Simulation summary

With r2SCAN+rVV10, we obtain for FeGa2NiS5 in R3m a density of 4.13 g/cm³ and a cohesive energy of 4.14 eV/atom.
With HSE06, we obtain for AgLuMgTe3 in R3m a calculated least direct gap of 2.65 eV.
Calculations on Ca5Sn3Sr in Cccm with PBE yield a net magnetic moment of 0.0 μB/atom.
Calculations on Li3S4Sb in P-43m with r2SCAN yield a formation energy of -0.9 eV/atom.
With r2SCAN, we obtain for CsLaHgTe3 in Cmcm a density of 5.83 g/cm³, an energy above competing phases of -30 meV/atom and a cohesive energy of 3.26 eV/atom.
With r2SCAN, we obtain for Au2RaSi2 in I4/mmm a net magnetic moment of 0.0 μB/atom.
With r2SCAN, we obtain for BeLi6N4Si in I-4 a bulk modulus of 120 GPa.
Calculations on As2NiTa in Pnma with r2SCAN yield a calculated band gap of 0.0 eV.